Simulation summary

r2SCAN+rVV10 run on Cu₂HgSnSe₃S [#8] finished: bulk modulus B = 66 GPa
r2SCAN+rVV10 run on intermetallic Mg₂Pt₃In [#123] finished: bulk modulus B = 150 GPa
DFT-r2SCAN run on Ba₈Cu₈O₁₉ (barium copper oxide) [#1] finished: bulk modulus B = 91 GPa
DFT-r2SCAN run on intermetallic MgFeIr [#129] finished: bulk modulus B = 96 GPa
DFT-r2SCAN run on intermetallic Mn₄Fe₂Ga₃ [#164] finished: bulk modulus B = 96 GPa
r2SCAN+rVV10 run on In7Te10 [R32] finished: bulk modulus B = 20 GPa
r2SCAN+rVV10 run on CdAlBiTe [R3m] finished: bulk modulus B = 44 GPa
r2SCAN+rVV10 run on Ho₃SnSe₂ (holmium tin selenide) [#71] finished: bulk modulus B = 76 GPa
r2SCAN+rVV10 run on CaScSb (calcium scandium antimonide) [#129] finished: bulk modulus B = 54 GPa
r2SCAN+rVV10 run on BaPtSb (barium platinum antimonide) [#187] finished: bulk modulus B = 67 GPa
DFT-PBEsol run on V₃GaC₂ (vanadium gallium carbide) [#194] finished: bulk modulus B = 219 GPa
DFT-r2SCAN run on Sr3Au2 [R-3] finished: bulk modulus B = 30 GPa